Calculated properties

Calculations on the (N_B + O_N) complex in hexagonal boron nitride (at the measured lattice, charge 0, spin 1/2, about Cs symmetry, nucleus: B with 3 N at 1.44 to 1.45 Å, 3.12 Å from the atom with the most spin, mean of 2 alike) with HSE06 hybrid DFT (remark: in a test radical the isotropic part was over 25% off the all-electron value) yield a ¹¹B isotropic HFCC of -0.08 MHz and a ¹¹B anisotropic hyperfine constant b (A∥ = a + 2b) of 0.70 MHz. With DD-PBE0 on HSE06 geometries, we obtain for the (B_Si + Mg_Si) complex in 4H-carborundum (4H polytype, charge 0, spin 3/2, on the quasi-cubic site of Si and the quasi-cubic site of Si, about C1 symmetry, nucleus: B with 4 C at 1.67 to 1.77 Å, part of the defect, 1.67 Å from the atom with the most spin) (remark: the ground state is unsure) a ¹¹B isotropic HFCC of -6.64 MHz, a ¹¹B anisotropic hyperfine constant b (A∥ = a + 2b) of 0.67 MHz and a Voronoi spin population of the atom of 0.006 electrons. With PBEsol on HSE06 geometries, we obtain for B on Al's site next to Zr on Al's site in wurtzite AlN [P63mc] (charge -1, spin 1, about Cs symmetry, nucleus: B with 3 N at 1.45 to 1.54 Å, part of the defect, 2.98 Å from the atom with the most spin) (remark: sensitive to the k-mesh) a ¹¹B isotropic HFCC of 23.5 MHz, a ¹¹B anisotropic hyperfine constant b (A∥ = a + 2b) of 1.41 MHz, a boron-11 quadrupole coupling constant (QCC) of 3.25 MHz and a Voronoi spin population of the atom of 0.023 electrons. Calculations on B on Mg's site next to F on O's site in MgO [Fm-3m] (charge +1, spin 1/2, about Cs symmetry, nucleus: B with 3 O at 1.51 to 1.53 Å and 3 Mg at 2.53 to 2.54 Å, part of the defect and with the most spin) with DD-PBE0 on HSE06 geometries yield a ¹¹B isotropic HFCC of 607 MHz, a ¹¹B anisotropic hyperfine constant b (A∥ = a + 2b) of 37.9 MHz, a boron-11 quadrupole coupling constant (QCC) of -1.38 MHz and a Voronoi spin population of the atom of 0.657 electrons.